First-principles data

BEEF-vdW run on Ti2Ni4ZnAl in P-3m1, -3.6% uniaxial strain along [1-100], other dimensions held finished: electronic density of states near the Fermi level (within about 0.2 eV) = 0.800 states/eV per atom, energy relative to the unstrained structure = 14.01 meV/atom, tension-positive uniaxial stress = -9.223 GPa
HISS run on CuFeBr2I2 in C2 finished: maximum site-projected spin moment = 4.012 Bohr magnetons
HSE06 run on ZnIn3AsSe4 in P1, P1 order with 44% unlike pairs finished: E_form = -0.6 eV/atom
HSE06 run on V2O in P-3m1 finished: computed electronic band gap = 0.0 eV